LaHg2Zn (space group Fm-3m), Sn_Zn defect, on 1 of 8 sublattice sites
functional: r2SCAN meta-GGA
a-axis lattice constant: 7.304 angstrom
average nearest-neighbor distance at the 8-coordinate dopant site: 3.248 angstrom
lattice volume change on a per-atom basis: 1.186 %

MnIr3 (space group Pm-3m)
functional: r2SCAN meta-GGA
a-axis lattice constant: 3.814 angstrom
theoretical density: 18.91 g/cm³
avg. NN distance r_NN: 2.697 angstrom
shortest interatomic distance: 2.697 angstrom

Pt9AlSn2 (space group P4/mmm)
functional: r2SCAN meta-GGA
a-axis lattice constant: 3.981 angstrom
c: 11.94 angstrom

Cu3Au-type PdCu3, Ir_Pd defect, on 1 of 8 sublattice sites
functional: r2SCAN meta-GGA
a-axis lattice constant: 3.671 angstrom
average nearest-neighbor distance at the 12-coordinate dopant site: 2.583 angstrom
lattice volume change on a per-atom basis: -0.098 %

ZrS3 (space group P21/m), Fe_S defect (site 1 of 3), dopant: Fe, 4.17%
functional: r²SCAN+rVV10
a-axis lattice constant: 5.131 angstrom
unit-cell edge length b: 3.644 angstrom
c: 9.009 angstrom
average distance from the dopant site to its nearest neighbor: 2.252 angstrom
lattice volume change on a per-atom basis: -0.195 %

Y3Bi2S (space group P-3m1), Fe substituting for Bi, 1 in 8
functional: r2SCAN meta-GGA
a-axis lattice constant: 4.264 angstrom
c: 10.46 angstrom
average nearest-neighbor distance at the 6-coordinate dopant site: 2.750 angstrom
lattice volume change on a per-atom basis: -1.468 %

TiWCo3Al3 (space group P-4m2), Ni_Co defect (next to 4 Al, 4 Co and 4 W), on 1 of 12 sublattice sites
functional: DFT (PBEsol)
remark: doubtful
a-axis lattice constant: 3.756 angstrom
c: 7.323 angstrom
average nearest-neighbor distance at the 12-coordinate dopant site: 2.618 angstrom
lattice volume change on a per-atom basis: 0.394 %

MnRh4CuGa2 (space group P4/mmm)
functional: r2SCAN meta-GGA
remark: not the ground state
a-axis lattice constant: 4.228 angstrom
c: 5.977 angstrom

Sc2RuNi (space group P4/mmm), Au_Ni defect, on 1 of 8 sublattice sites
functional: r2SCAN meta-GGA
a-axis lattice constant: 3.216 angstrom
c: 6.262 angstrom
average nearest-neighbor distance at the 8-coordinate dopant site: 2.828 angstrom
lattice volume change on a per-atom basis: 1.543 %

Ca2MgPd3Sb4 (space group P-4m2)
functional: r2SCAN meta-GGA
a-axis lattice constant: 4.416 angstrom
c: 11.88 angstrom

Ga2AlP3 (space group Cc)
functional: r2SCAN meta-GGA
a-axis lattice constant: 6.689 angstrom
unit-cell edge length b: 11.59 angstrom
c: 6.689 angstrom

TaW3S7Te (space group P3m1), As_S defect (site 3 of 7), on 1 of 28 sublattice sites
functional: r²SCAN+D3(BJ)
a-axis lattice constant: 3.256 angstrom
c: 25.04 angstrom
average nearest-neighbor distance at the 3-coordinate dopant site: 2.542 angstrom
lattice volume change on a per-atom basis: 0.045 %

Sn2SSe (space group R3m), Ga_Sn defect (next to 3 S), on 1 of 14 sublattice sites
functional: rVV10
a-axis lattice constant: 4.059 angstrom
c: 23.66 angstrom
average nearest-neighbor distance at the 3-coordinate dopant site: 2.860 angstrom
lattice volume change on a per-atom basis: -1.489 %

chalcopyrite AgInS2, Hf_In defect, on 1 of 10 sublattice sites
functional: r2SCAN meta-GGA
a-axis lattice constant: 5.889 angstrom
c: 11.43 angstrom
average nearest-neighbor distance at the 4-coordinate dopant site: 2.409 angstrom
lattice volume change on a per-atom basis: 0.647 %

TiNbMo6 (space group Amm2)
functional: r2SCAN meta-GGA
a-axis lattice constant: 4.483 angstrom
unit-cell edge length b: 6.331 angstrom
c: 8.934 angstrom

SrNiCu2Ga4 (space group R-3m)
functional: r2SCAN meta-GGA
a-axis lattice constant: 4.117 angstrom
c: 28.03 angstrom
theoretical density: 6.688 g/cm³
avg. NN distance r_NN: 2.593 angstrom
shortest interatomic distance: 2.499 angstrom

Ba2MgAs2 (space group Ibam), C_As defect, on 1 of 12 sublattice sites
functional: r2SCAN meta-GGA
a-axis lattice constant: 7.158 angstrom
unit-cell edge length b: 13.28 angstrom
c: 6.605 angstrom
average nearest-neighbor distance at the 2-coordinate dopant site: 2.327 angstrom
lattice volume change on a per-atom basis: -2.389 %

SiN2 (space group Pa-3), Se substituting for Si, 1 in 16
functional: HSE06 hybrid DFT
a-axis lattice constant: 4.458 angstrom
average nearest-neighbor distance at the 6-coordinate dopant site: 2.054 angstrom
lattice volume change on a per-atom basis: 2.565 %

Be2PN3 (space group Cmc21), As substituting for P, 1 in 6
functional: r2SCAN meta-GGA
a-axis lattice constant: 8.475 angstrom
unit-cell edge length b: 4.896 angstrom
c: 4.594 angstrom
average nearest-neighbor distance at the 4-coordinate dopant site: 1.775 angstrom
lattice volume change on a per-atom basis: 1.675 %

Hf2ZrC3 (space group P-1)
functional: r2SCAN meta-GGA
a-axis lattice constant: 3.298 angstrom
unit-cell edge length b: 5.712 angstrom
c: 8.725 angstrom

Mg2InCr3S8 (space group R-3m), Zn substituting for Cr, 1 in 6
functional: r2SCAN meta-GGA
remark: not the ground state
a-axis lattice constant: 7.279 angstrom
c: 18.11 angstrom
average nearest-neighbor distance at the 6-coordinate dopant site: 2.506 angstrom
lattice volume change on a per-atom basis: 0.386 %

pyrochlore Y2V2O7, Fe_V defect, on 1 of 8 sublattice sites
functional: r2SCAN meta-GGA
a-axis lattice constant: 10.00 angstrom
average nearest-neighbor distance at the 6-coordinate dopant site: 1.985 angstrom
lattice volume change on a per-atom basis: 0.121 %

Ta2N (space group P-31m), Ru substituting for Ta, 1 in 18
functional: r2SCAN meta-GGA
a-axis lattice constant: 5.269 angstrom
c: 4.930 angstrom
average nearest-neighbor distance at the 3-coordinate dopant site: 2.159 angstrom
lattice volume change on a per-atom basis: -0.665 %

Ge7S2SeTe4 (space group Cm)
functional: DFT (PBEsol)
remark: doubtful: the cells may differ in a second way, such as a distortion that only some of them made, so their differences needn't come from the stated change
a-axis lattice constant: 7.190 angstrom
unit-cell edge length b: 4.034 angstrom
c: 22.97 angstrom